Computed values

Task: estimate the HSE06-D3(BJ) on r2SCAN+rVV10 geometries result for ZrSSe on PtSe2 with the Se plane at the interface (Se-Zr-S upward), AbC BcA stacking (anion positions in capital letters, lowest plane first, strained to remove the lattice mismatch) (remark: not checked against measurements; sensitive to the layer spacing, which this method didn't relax).
Answer: energy relative to AbC AbC stacking 48.59 meV per unit cell

Task: estimate the r2SCAN+rVV10 result for PtSSe (S-Pt-Se from the bottom) on SnS2 at an upper-layer sliding of 5/12 of the long cell diagonal from AbC CaB stacking (site labels read bottom to top with capitals for anions, layers strained to one common lattice, AbC AbC stacking at 1/3) (remark: not checked against measurements).
Answer: energy relative to AbC AbC stacking 12.41 meV per unit cell, interlayer spacing between the facing atomic planes 3.004 Å and electrostatic potential step (vacuum above minus below) 588.4 mV